Simulation summary

TiSnPtS6 (space group P3m1), on the lattice of TiSnPtSe6 / r2SCAN+D3(BJ) (remark: without LO-TO splitting) / ω_max(Γ): 347 1/cm
rhombohedral V₄Mo (space group R-3m), at a pressure of 16 GPa / PET-OMAD-S (machine-learned potential) (remark: without LO-TO splitting) / ω_max(Γ): 295 1/cm
hexagonal ScPd₂Zn₃ (space group P6/mmm) / DFT (PBEsol) (remark: without LO-TO splitting) / ω_max(Γ): 293 1/cm
rhombohedral Sc₂Co₃Ga (space group R-3m), at a pressure of 10 GPa / HSE03 (remark: without LO-TO splitting) / ω_max(Γ): 401 1/cm